First-principles data

We ran r2SCAN+U on monoclinic LiCrF<sub>4</sub> [P2<sub>1</sub>/c] and found that its mean electron effective mass is 3.00 m_e. We ran DFT (r2SCAN) on cubic PdGaSb [F-43m] and found that its interband ε2 (3 eV) is 12 and its interband ε2 (5 eV) is 7.2. When cubic La<sub>6</sub>Mg<sub>23</sub>Sb [Fm-3m] is calculated with DFT (r2SCAN), the reflectance (450 nm) is 61 %, the reflectance (550 nm) is 67 %, the reflectance (633 nm) is 68 % and the reflectance (650 nm) is 67 %. When CsRb2CaBr5 [Immm] is calculated with r2SCAN+rVV10, the electrons per atom (filled shells, Cs 5p) is 6.0, the band centre from the valence band top (filled shells, Cs 5p) is -6.86 eV, the electrons per atom (filled shells, Rb 4p) is 6.0, the band centre from the valence band top (filled shells, Rb 4p) is -9.22 eV, the electrons per atom (filled shells, Br 4p) is 5.8 and the band centre from the valence band top (filled shells, Br 4p) is -0.99 eV. When tetragonal ScMnNiP<sub>2</sub> [I-4m2] is calculated with DFT (r2SCAN), the field gradient Vzz (P) is 5.04 ×10²¹ V/m² and the field gradient's asymmetry (P) is 0.60. We ran DFT (r2SCAN) on rhombohedral FrReF<sub>6</sub> [R-3m] and found that its formation energy is -2.63 eV/atom. When hexagonal MgNi<sub>2</sub>Sn [P6<sub>3</sub>/mmc] is calculated with DFT (r2SCAN), the width of hyperbolic range is 0.00 eV and the mean interband ε2 from 800 to 2500 nm is 17. When orthorhombic LiMnF<sub>4</sub>·H<sub>2</sub>O [Pnma] is calculated with r2SCAN+U, the field gradient Vzz (H) is 3.97 ×10²¹ V/m², the field gradient's asymmetry (H) is 0.11, the quadrupole coupling size (H) is 0.274 MHz and the highest NQR line (H) is 0.213 MHz. When trigonal Mn<sub>2</sub>AtBr<sub>3</sub> [P-3m1] is calculated with r2SCAN+U+rVV10, the Curie Weiss temperature is 4.1 K. When BaYZn2Ge2 [P-3m1] is calculated with DFT (r2SCAN), the unscreened plasma energy of free electrons is 3.12 eV, the least unscreened plasma energy over polarisations is 1.78 eV, the lowest plasmon is 12.16 eV, the sunlight absorbed by an opaque piece is 54 %, the daylight through a 10 nm film is 32 % and the width of hyperbolic range is 0.18 eV. We ran DFT (r2SCAN) on orthorhombic Ca<sub>2</sub>Pd<sub>5</sub>Ga<sub>5</sub> [Pmmm] and found that its electrons per atom (filled shells, Pd 4d) is 9.4, its band centre from the Fermi level (filled shells, Pd 4d) is -3.28 eV, its electrons per atom (filled shells, Ga 4s) is 1.1, its band centre from the Fermi level (filled shells, Ga 4s) is -6.87 eV, its electrons per atom (filled shells, Ga 4p) is 2.3 and its band centre from the Fermi level (filled shells, Ga 4p) is -3.36 eV. We ran r2SCAN+rVV10 shifted to the HSE06 gap on orthorhombic Rb<sub>3</sub>Cd<sub>2</sub>Cl<sub>4</sub>F<sub>3</sub> [Imm2] and found that its refractive index at long wavelengths is 1.62, its electronic permittivity is 2.64, its refractive index at 589 nm is 1.64, its birefringence at long wavelengths is 0.058, its birefringence at 589 nm is 0.063 and its Abbe number is 47. We ran DFT (r2SCAN) on rhombohedral Pt<sub>2</sub>Cu<sub>3</sub> [R-3m] and found that its shear modulus is 78.7 GPa, its Young's modulus is 210 GPa, its Poisson ratio is 0.33, its density is 14.5 g/cm³, its hydrostatic bulk modulus is 207 GPa and its universal anisotropy index is 0.96. When monoclinic In<sub>2</sub>Sn<sub>2</sub>S<sub>5</sub> [C2/m] is calculated with r2SCAN+rVV10, the electron density of states mass is 0.64 m_e, the effective density of conduction states at 300 K is 1.3e+19 per cm³, the distance to the next conduction band is 0.34 eV, the hole mass is 0.88 m_e, the hole density of states mass is 1.3 m_e and the effective density of valence states at 300 K is 3.5e+19 per cm³. We ran DFT (r2SCAN) on orthorhombic Nb<sub>12</sub>In<sub>3</sub>Sn [Pmmm] and found that its formation energy is -0.09 eV/atom. When hexagonal LaIr<sub>5</sub> [P6/mmm] is calculated with DFT (r2SCAN), the unscreened plasma energy of free electrons is 5.30 eV, the least unscreened plasma energy over polarisations is 4.63 eV, the lowest plasmon is 8.24 eV, the plasmonic quality −ε1/ε2 at 633 nm is 0.66, the sunlight absorbed by an opaque piece is 29 % and the daylight through a 10 nm film is 19 %.